bare Ru(0001) slab, HfCl4 adsorbed on a full inhibitor layer of butylamine (bound by BuNH2 → C4H10N* + ½ H2; 2.5 per nm²), 1.57 nm² of surface per supercell by transition-state theory on optB88-vdW//r2SCAN+rVV10 (remark: not checked against measurements; with estimated vibrations) => Arrhenius E_des for intact molecular desorption at 250 °C 0.98 eV, log10 of the rate coefficient for molecular desorption in s⁻¹ at 150 °C 5.9, log10 of the rate coefficient for molecular desorption in s⁻¹ at 250 °C 8.2, log10 of the rate coefficient for molecular desorption in s⁻¹ at 350 °C 9.7
a-Al2O3 slab with 7.2 surface OH per nm², Mo(CO)6 adsorbed on a full inhibitor layer of butylphosphonic acid (bound by BuPO3H2 + OH* → PC4H10O3* + H2O; 5.4 per nm²), 1.11 nm² of surface per supercell by transition-state theory on optB88-vdW//r2SCAN+rVV10 (remark: not checked against measurements; one patch of a glass that a learned potential made; the reference layer relaxed to a lower form; the slab has a lower form; with estimated vibrations) => Arrhenius E_des for intact molecular desorption at 250 °C 0.53 eV, log10 of the rate coefficient for molecular desorption in s⁻¹ at 150 °C 10.1, log10 of the rate coefficient for molecular desorption in s⁻¹ at 250 °C 11.3, log10 of the rate coefficient for molecular desorption in s⁻¹ at 350 °C 12.1
bare W(110), 1,3-diisopropylimidazol-2-ylidene adsorbed, 1.13 nm² cell by transition-state theory on optB88-vdW//r2SCAN+rVV10 (remark: not checked against measurements) => Arrhenius E_des for intact molecular desorption at 250 °C 3.39 eV, log10 of the rate coefficient for molecular desorption in s⁻¹ at 150 °C -20.4, log10 of the rate coefficient for molecular desorption in s⁻¹ at 250 °C -12.7, log10 of the rate coefficient for molecular desorption in s⁻¹ at 350 °C -7.4, log10 of the rate coefficient for molecular desorption in s⁻¹ at 450 °C -3.7
bare Co(0001) slab, bis(ethylcyclopentadienyl)ruthenium adsorbed on a full inhibitor layer of aniline (bound by aniline → C6H6N* + ½ H2; 2.0 per nm²), less one molecule per cell,, 1.47 nm² of surface per supercell by transition-state theory on rev-vdW-DF2//r2SCAN+rVV10 (remark: not checked against measurements; with estimated vibrations) => Arrhenius E_des for intact molecular desorption at 250 °C 0.76 eV, log10 of the rate coefficient for molecular desorption in s⁻¹ at 150 °C 9.2, log10 of the rate coefficient for molecular desorption in s⁻¹ at 250 °C 11.0, log10 of the rate coefficient for molecular desorption in s⁻¹ at 350 °C 12.1
amorphous HfO2 with 6.7 OH per nm², tricarbonyl(trimethylenemethane)ruthenium adsorbed on a full inhibitor layer of butanethiol (bound by BuSH + OH* → C4H9S* + H2O; 3.3 per nm²), 1.19 nm² cell by transition-state theory on r2SCAN+rVV10 (remark: not checked against measurements; one patch of a glass that a learned potential made; with estimated vibrations) => Arrhenius E_des for intact molecular desorption at 250 °C 0.59 eV, log10(A_des / s⁻¹) for molecular desorption at 250 °C 17.6, log10 of the rate coefficient for molecular desorption in s⁻¹ at 150 °C 10.6, log10 of the rate coefficient for molecular desorption in s⁻¹ at 250 °C 11.9, log10 of the rate coefficient for molecular desorption in s⁻¹ at 350 °C 12.8
bare Mo(110) slab, MoCl5 adsorbed on a full inhibitor layer of HCOOH (bound by HCOOH → CHO2* + ½ H2; 7.2 per nm²), 1.54 nm² of surface per supercell by transition-state theory on rev-vdW-DF2//r2SCAN+rVV10 (remark: not checked against measurements; each molecule is taken to wait as the bound ion; the adsorbed precursor is ionized, so this holds only at about one per cell; with estimated vibrations) => Arrhenius E_des for intact molecular desorption at 400 °C 1.25 eV, log10 of the rate coefficient for molecular desorption in s⁻¹ at 250 °C 4.7, log10 of the rate coefficient for molecular desorption in s⁻¹ at 400 °C 7.5, log10 of the rate coefficient for molecular desorption in s⁻¹ at 550 °C 9.2
a-Si3N4 with 4.3 NH2/nm² and 4.3 NH/nm², Mo(CO)6 adsorbed on a full inhibitor layer of CF3COOH (bound by CF3COOH + NH2* → C2O2F3* + NH3; 3.4 per nm²), 1.16 nm² of surface per supercell by transition-state theory on optB88-vdW//r2SCAN+rVV10 (remark: not checked against measurements; one patch of a glass that a learned potential made; the slab has a lower form; with estimated vibrations) => Arrhenius E_des for intact molecular desorption at 250 °C 0.67 eV, log10 of the rate coefficient for molecular desorption in s⁻¹ at 150 °C 8.4, log10 of the rate coefficient for molecular desorption in s⁻¹ at 250 °C 9.9, log10 of the rate coefficient for molecular desorption in s⁻¹ at 350 °C 10.9
amorphous SiO2 with 4.1 OH per nm², MoCl5 adsorbed on a full inhibitor layer of phenylphosphonic acid (bound by PhPO3H2 + OH* → PC6H6O3* + H2O; 3.4 per nm²), 1.45 nm² cell by transition-state theory on optB88-vdW//r2SCAN+rVV10 (remark: not checked against measurements; one patch of a glass that a learned potential made; the slab has a lower form; with estimated vibrations) => Arrhenius E_des for intact molecular desorption at 400 °C 0.66 eV, log10 of the rate coefficient for molecular desorption in s⁻¹ at 250 °C 10.2, log10 of the rate coefficient for molecular desorption in s⁻¹ at 400 °C 11.6, log10 of the rate coefficient for molecular desorption in s⁻¹ at 550 °C 12.5
bare TiN(100), tetrakis(dimethylamido)hafnium adsorbed on a full inhibitor layer of bis(dimethylamino)dimethylsilane (bound by SiMe2(NMe2)2 → SiC4H12N* + C2H6N*; 1.1 per nm²), 1.78 nm² cell by transition-state theory on r2SCAN+rVV10 (remark: not checked against measurements; with estimated vibrations) => Arrhenius E_des for intact molecular desorption at 250 °C 0.74 eV, log10(A_des / s⁻¹) for molecular desorption at 250 °C 19.1, log10 of the rate coefficient for molecular desorption in s⁻¹ at 150 °C 10.2, log10 of the rate coefficient for molecular desorption in s⁻¹ at 250 °C 11.9, log10 of the rate coefficient for molecular desorption in s⁻¹ at 350 °C 13.1
bare Cu(111) slab, tetraisopropoxohafnium adsorbed on a full inhibitor layer of acetylacetone (enol) (bound by Hacac → C5H7O2* + ½ H2; 2.7 per nm²), 1.48 nm² of surface per supercell by transition-state theory on r2SCAN+rVV10 (remark: not checked against measurements; the inhibitors move aside, over an unknown barrier; with estimated vibrations) => Arrhenius E_des for intact molecular desorption at 250 °C 1.01 eV, log10(A_des / s⁻¹) for molecular desorption at 250 °C 21.0, log10 of the rate coefficient for molecular desorption in s⁻¹ at 150 °C 8.9, log10 of the rate coefficient for molecular desorption in s⁻¹ at 250 °C 11.3, log10 of the rate coefficient for molecular desorption in s⁻¹ at 350 °C 12.8
a-TiO2 slab with 4.1 surface OH per nm², tris(acetylacetonato)ruthenium adsorbed, 1.46 nm² of surface per supercell by transition-state theory on optB88-vdW//r2SCAN+rVV10 (remark: not checked against measurements; a lower, reacted state exists; one patch of a glass that a learned potential made) => Arrhenius E_des for intact molecular desorption at 250 °C 1.58 eV, log10 of the rate coefficient for molecular desorption in s⁻¹ at 150 °C 1.6, log10 of the rate coefficient for molecular desorption in s⁻¹ at 250 °C 5.2, log10 of the rate coefficient for molecular desorption in s⁻¹ at 350 °C 7.7, log10 of the rate coefficient for molecular desorption in s⁻¹ at 450 °C 9.4
a-InGaZnO4 slab with 6.9 surface OH per nm², Mo(CO)6 adsorbed, 1.16 nm² of surface per supercell by transition-state theory on optB88-vdW//r2SCAN+rVV10 (remark: not checked against measurements; one patch of a glass that a learned potential made; the slab has a lower form) => Arrhenius E_des for intact molecular desorption at 250 °C 0.80 eV, log10 of the rate coefficient for molecular desorption in s⁻¹ at 150 °C 7.5, log10 of the rate coefficient for molecular desorption in s⁻¹ at 250 °C 9.3, log10 of the rate coefficient for molecular desorption in s⁻¹ at 350 °C 10.5, log10 of the rate coefficient for molecular desorption in s⁻¹ at 450 °C 11.4
hydroxylated monoclinic ZrO2(-111) with 4.5 bridging OH nm⁻², bis(ethylbenzene)molybdenum adsorbed, 1.33 nm² of surface per supercell by transition-state theory on rev-vdW-DF2//r2SCAN+rVV10 (remark: not checked against measurements) => Arrhenius E_des for intact molecular desorption at 250 °C 0.80 eV, log10 of the rate coefficient for molecular desorption in s⁻¹ at 150 °C 9.0, log10 of the rate coefficient for molecular desorption in s⁻¹ at 250 °C 10.9, log10 of the rate coefficient for molecular desorption in s⁻¹ at 350 °C 12.1, log10 of the rate coefficient for molecular desorption in s⁻¹ at 450 °C 13.0
a-Ta2O5 slab with 4.7 surface OH per nm², tetrakis(dimethylamido)hafnium adsorbed on a full inhibitor layer of trimethoxy(propyl)silane (bound by Si(nPr)(OMe)3 + H* → SiC5H13O2* + CH4O; 1.6 per nm²), 1.27 nm² of surface per supercell by transition-state theory on ωB97M-V//r2SCAN+rVV10 (remark: not checked against measurements; one patch of a glass that a learned potential made; the slab has a lower form; with estimated vibrations) => Arrhenius E_des for intact molecular desorption at 250 °C 0.87 eV, log10 of the rate coefficient for molecular desorption in s⁻¹ at 150 °C 8.7, log10 of the rate coefficient for molecular desorption in s⁻¹ at 250 °C 10.7, log10 of the rate coefficient for molecular desorption in s⁻¹ at 350 °C 12.1